DFT results

When an atomically thin sheet of hafnium tin selenide Hf$_{3}$SnSe$_{8}$ (space group P-3m1) (1-layer-thick film) is calculated with r2SCAN+rVV10, the electronic DOS in a window of about ±0.2 eV centered on the Fermi energy is 0.076 states/eV per atom. We ran PBE+D3(BJ) on a neutral Mo monovacancy in tantalum molybdenum selenide TaMoSe$_{4}$ (space group P-6m2) (24-atom supercell, elemental reference states) and found that its E$_{f}$ is 5.23 eV. We ran MACE-MPA-0 (machine-learned potential) on a neutral O monovacancy (site 4 of 4) in lithium titanium oxide Li$_{3}$Ti$_{8}$O$_{16}$ (space group P-4m2) (27-atom supercell, elemental reference states) and found that its E$_{f}$ is 5.84 eV. We ran rVV10 on Ge$_{2}$SbGaSe$_{5}$ (space group P3m1) and found that its cell volume per atom is 24.6 Å^3/atom. We ran DFT (PBE) on a (100)-oriented surface of pyrite-type palladium diselenide (9.3 Å thin film) and found that its electronic DOS in a window of about ±0.2 eV centered on the Fermi energy is 0.406 states/eV per atom. We ran AM05 on Hf substituting for Cr in CrH2 (space group Fm-3m) (1 in 8) (remark: not the ground state) and found that its electronic DOS in a window of about ±0.4 eV centered on the Fermi energy is 0.592 states/eV per atom, its spin polarization near the Fermi level is 14.18 % and its largest atomic spin magnetic moment is 1.295 μB. When neutral N in an interstitial position in tantalum niobium carbide TaNbC$_{2}$ (space group R-3m) (32-atom simulation cell) is calculated with DFT (PBE), the electronic DOS in a window of about ±0.4 eV centered on the Fermi energy is 0.314 states/eV per atom. We ran DFT (PBEsol) on Pd2GeSi (space group P21) and found that its cell volume per atom is 14.9 Å^3/atom. When a C substitutional on N in hexagonal tungsten mononitride (space group P-6m2) (1 in every 18 substituted) is calculated with DFT (PBEsol), the energy of substitution is -0.32 eV. We ran DFT (PBE) on a (110)-oriented surface of MoReS$_{2}$Te$_{2}$ (space group Imm2) (15.1 Å thin film) and found that its E$_{vac}$ − E$_{F}$ is 4.68 eV. When a (100)-oriented surface of Cd$_{2}$SeTe (space group P4/nmm) (8.3 Å thin film) is calculated with WC, the ionisation energy is 4.86 eV. We ran PET-OMat-S (machine-learned potential) on a (11-20)-oriented surface of mercury zinc bismuth bromide HgZnBiBr (space group P3m1) (4.7 Å thin film) and found that its specific surface energy is 0.05 J/m^2. When a (11-20)-oriented surface of In$_{2}$GaTe$_{2}$Se (space group P3m1) (4.2 Å thin film) is calculated with r2SCAN meta-GGA, the specific surface energy is 0.17 J/m^2. When an atomically thin sheet of Sb$_{4}$Se$_{3}$Te$_{3}$ (space group C2/m) (1-layer-thick film) is calculated with DFT (PBE), the electron affinity is 4.29 eV. When an atomically thin sheet of tantalum tungsten sulfide TaWS$_{4}$ (space group Pmma) (1-layer-thick film) is calculated with PBE+D3(BJ), the E$_{vac}$ − E$_{F}$ is 5.81 eV. When a (010)-oriented surface of GaAl$_{2}$P$_{2}$As (space group Imm2) (17.8 Å thin film) is calculated with HSE06@PBE, the calculated direct band gap is 2.344 eV. When Pb4Zr2TiSnO12 (space group I4mm) is calculated with DFT (PBEsol), the CBM effective mass is 0.32 m0. We ran DFT-LDA on Sc$_{2}$Ge$_{2}$S$_{5}$ (space group P-3m1) and found that its formation energy is -1.27 eV atom⁻¹. We ran DFT (PBEsol) on a (001)-oriented surface of AuO$_{2}$ (gold dioxide) (space group I4$_{1}$/amd) (11.8 Å thin film) and found that its average nearest-neighbour interatomic distance is 2.055 Å, its extent of the slab's atomic coordinates along the surface normal is 10.56 Å and its min. internuclear distance is 2.009 Å. When a neutral La-on-Al antisite defect (3-fold site) in La$_{3}$Al$_{3}$N$_{2}$O$_{6}$ (space group Cm) (28-atom simulation cell) is calculated with HSE06@PBE, the calculated largest gap near E$_{F}$ is 3.822 eV and the calculated electronic gap between occupied and empty levels is 3.822 eV. We ran DFT (PBEsol) on a (001)-oriented surface of La$_{2}$SO$_{6}$ (space group C2/c) (4.0 Å thin film) and found that its ionisation energy is 5.33 eV. We ran PET-OMat-S (machine-learned potential) on a (100)-oriented surface of cesium molybdenum iron phosphide CsMoFeP$_{2}$ (space group I-4m2) (7.9 Å thin film) and found that its specific surface energy is 0.92 J/m^2. When a neutral O vacancy (4-fold site) in HfZr2TiO8 (space group I-4) (24-atom cell, from the pure elements) is calculated with r2SCAN meta-GGA (remark: doubtful: it includes the strain energy of another functional's geometry), the E$_{f}$ is 6.08 eV. When a (010)-oriented surface of lithium calcium nitride LiCaN (space group Pnma) (7.3 Å thin film) is calculated with PBEsol+D3 (remark: doubtful: it includes the strain energy of another functional's geometry), the specific surface energy is 1.31 J/m^2. When ScInGaAlO$_{6}$ (space group R3) is calculated with DFT-LDA, the calculated E$_{g}$ is 3.06 eV. When Heusler Co$_{2}$FeGe is calculated with DFT-LDA, the average Fermi velocity is 2.097 10⁵ m/s and the largest atomic spin magnetic moment is 2.717 μB. We ran r2SCAN+D4 on a (311)-oriented surface of fluorite-type lanthanum dihydride (space group Fm-3m) (10.1 Å thin film) and found that its E$_{vac}$ − E$_{F}$ is 2.35 eV. We ran r2SCAN+D4 on neutral H in an interstitial position in In$_{3}$GaSe$_{3}$S (space group P3m1) (32-atom simulation cell) and found that its calculated electronic gap between occupied and empty levels is 0.000 eV. When a (100)-oriented surface of Pt$_{2}$GeSi (space group Pmn2$_{1}$) (3.6 Å thin film) is calculated with DFT (PBEsol), the average nearest-neighbour interatomic distance is 2.444 Å, the extent of the slab's atomic coordinates along the surface normal is 2.986 Å and the min. internuclear distance is 2.410 Å. When a neutral Ni-on-S antisite defect in millerite (nickel monosulfide) (Ni-rich environment, 30 atoms per supercell) is calculated with r2SCAN meta-GGA (remark: doubtful: it includes the strain energy of another functional's geometry), the E$_{f}$ is 1.51 eV. When CsKAgInBr$_{6}$ (space group F-43m) is calculated with DFT (PBEsol), the formation energy is -1.24 eV atom⁻¹. We ran DFT-LDA on a Si substitutional on N (4-fold site) in mercury titanium nitride HgTiN$_{2}$ (space group P3m1) (1 in every 18 substituted) and found that its total spin moment per cell is 0.971 μB and its largest atomic spin magnetic moment is 0.269 μB.